Computed values

compound	case	functional	remark	result
amorphous mixed oxide of indium, gallium and zinc in the atomic proportions 1:1:4	O vacancy holding one H (charge 0; as H on metal; the missing O was bonded to 1 In and 2 Zn; nearest metals Zn at 1.6 Å, In at 2.1 Å, In at 2.5 Å, Ga at 3.0 Å and Zn at 3.0 Å)	r2SCAN meta-GGA	not checked against measurements; a learned potential made the glass; this form is never the stable one in HSE06	standard deviation of the whole ESR pattern from In, Ga and H hyperfine splittings 730.6 mT; standard deviation of the whole ESR pattern from In, Ga and H hyperfine splittings (without the nucleus that adds most) 3.1 mT; participation ratio of the spin (as a share of a cell of about 160 atoms) 0.027
amorphous In-Ga-Zn oxide (In:Ga:Zn = 1:2:1)	O vacancy (charge +1)	LAK on r2SCAN geometries	not checked against measurements; a learned potential made the glass; such forms are almost never the stable ones; some sites may ionize in a larger cell; some sites aren't minima in HSE06	standard deviation of the whole ESR pattern from In, Ga and H hyperfine splittings (mean over 34 sites) 190.3 mT; standard deviation of the whole ESR pattern from In, Ga and H hyperfine splittings (lowest of 34 sites) 18.8 mT; standard deviation of the whole ESR pattern from In, Ga and H hyperfine splittings (highest of 34 sites) 740.3 mT; scatter (1σ) of the standard deviation of the whole ESR pattern from In, Ga and H hyperfine splittings (over 34 sites) 186.0 mT
amorphous In-Ga oxide (In:Ga = 1:2)	O vacancy holding one H (charge 0; as H on metal; the missing O was bonded to 4 In; nearest metals In at 2.0 Å, In at 2.3 Å, In at 2.4 Å, Ga at 3.4 Å and Ga at 3.6 Å)	r2SCAN meta-GGA	not checked against measurements; a learned potential made the glass; it may ionize in a larger cell; this form is never the stable one in HSE06	standard deviation of the whole ESR pattern from In, Ga and H hyperfine splittings 322.8 mT; standard deviation of the whole ESR pattern from In, Ga and H hyperfine splittings (without the nucleus that adds most) 73.4 mT; participation ratio of the spin (as a share of a cell of about 180 atoms) 0.151
amorphous In-Zn oxide (In:Zn = 1:2)	O vacancy holding one H (charge 0; as H on metal; the missing O was bonded to 1 In and 3 Zn; nearest metals Zn at 2.0 Å, Zn at 2.3 Å, Zn at 2.3 Å, In at 2.4 Å and Zn at 2.7 Å)	r2SCAN meta-GGA	not checked against measurements; a learned potential made the glass; it may ionize in a larger cell; this form is never the stable one in HSE06	standard deviation of the whole ESR pattern from In, Ga and H hyperfine splittings 8.3 mT; standard deviation of the whole ESR pattern from In, Ga and H hyperfine splittings (without the nucleus that adds most) 7.4 mT; participation ratio of the spin (as a share of a cell of about 160 atoms) 0.055
amorphous mixed oxide of indium, gallium and zinc in the atomic proportions 1:3:2	O vacancy with one H 3.9 Å away (charge 0; as H on metal; the missing O was bonded to 2 Ga and 1 Zn; the metals nearest to the vacant site are Zn at 1.4 Å, Ga at 1.9 Å, Ga at 2.3 Å, Zn at 3.1 Å and Zn at 3.7 Å)	HSE06 on r2SCAN geometries	not checked against measurements; a learned potential made the glass; this form is never the stable one in HSE06	standard deviation of the whole ESR pattern from In, Ga and H hyperfine splittings 58.1 mT; standard deviation of the whole ESR pattern from In, Ga and H hyperfine splittings (without the nucleus that adds most) 3.9 mT; participation ratio of the spin (as a share of a cell of about 170 atoms) 0.037
amorphous In-Ga-Zn oxide (In:Ga:Zn = 1:1:2)	O vacancy with one H 3.1 Å away (charge 0; as H on metal; the missing O was bonded to 2 Ga and 1 Zn; the metals nearest to the vacant site are In at 1.9 Å, Zn at 2.2 Å, Ga at 2.7 Å, In at 3.0 Å and Ga at 3.1 Å)	HSE06 on r2SCAN geometries	not checked against measurements; a learned potential made the glass; it may ionize in a larger cell; this form is never the stable one in HSE06	standard deviation of the whole ESR pattern from In, Ga and H hyperfine splittings 449.7 mT; standard deviation of the whole ESR pattern from In, Ga and H hyperfine splittings (without the nucleus that adds most) 7.1 mT; participation ratio of the spin (as a share of a cell of about 160 atoms) 0.034
amorphous gallium zinc oxide with an atomic Ga:Zn ratio of 1:5	O vacancy holding one H (charge 0; as H on metal; the missing O was bonded to 2 Ga and 1 Zn; nearest metals Ga at 1.7 Å, Zn at 2.0 Å, Ga at 2.9 Å, Zn at 3.0 Å and Zn at 3.3 Å)	HSE06 on r2SCAN geometries	not checked against measurements; a learned potential made the glass; it may ionize in a larger cell; this form is never the stable one in HSE06	standard deviation of the whole ESR pattern from In, Ga and H hyperfine splittings 1.5 mT; standard deviation of the whole ESR pattern from In, Ga and H hyperfine splittings (without the nucleus that adds most) 1.1 mT; participation ratio of the spin (as a share of a cell of about 150 atoms) 0.032
amorphous mixed oxide of indium, gallium and zinc in the atomic proportions 5:1:6	O vacancy (charge +1; the missing O was bonded to 2 In and 2 Zn; nearest metals Zn at 2.1 Å, In at 2.1 Å, Zn at 2.2 Å, In at 2.3 Å and Ga at 3.7 Å)	r2SCAN meta-GGA	not checked against measurements; a learned potential made the glass; the structure isn't a minimum in HSE06; it may ionize in a larger cell; this form is never the stable one in HSE06	standard deviation of the whole ESR pattern from In, Ga and H hyperfine splittings 249.4 mT; standard deviation of the whole ESR pattern from In, Ga and H hyperfine splittings (without the nucleus that adds most) 40.4 mT; participation ratio of the spin (as a share of a cell of about 160 atoms) 0.074
InGaZnO₄ in the amorphous state	O vacancy with one H 2.7 Å away (charge 0; as H on metal; the missing O was bonded to 1 In, 1 Ga and 1 Zn; the metals nearest to the vacant site are In at 2.0 Å, Zn at 2.1 Å, Zn at 2.3 Å, Zn at 3.1 Å and In at 3.2 Å)	HSE06 on r2SCAN geometries	not checked against measurements; a learned potential made the glass; the structure isn't a minimum in HSE06; it may ionize in a larger cell; this form is never the stable one in HSE06	standard deviation of the whole ESR pattern from In, Ga and H hyperfine splittings 544.1 mT; standard deviation of the whole ESR pattern from In, Ga and H hyperfine splittings (without the nucleus that adds most) 34.0 mT; participation ratio of the spin (as a share of a cell of about 170 atoms) 0.035
amorphous gallium zinc oxide with an atomic Ga:Zn ratio of 1:1	O vacancy holding one H (charge 0; as H on metal; the missing O was bonded to 1 Ga and 2 Zn; nearest metals Zn at 1.6 Å, Ga at 1.9 Å, Zn at 1.9 Å, Ga at 3.3 Å and Ga at 3.4 Å)	LAK on r2SCAN geometries	not checked against measurements; a learned potential made the glass; this form is never the stable one in HSE06	standard deviation of the whole ESR pattern from In, Ga and H hyperfine splittings 133.2 mT; standard deviation of the whole ESR pattern from In, Ga and H hyperfine splittings (without the nucleus that adds most) 6.0 mT; participation ratio of the spin (as a share of a cell of about 160 atoms) 0.031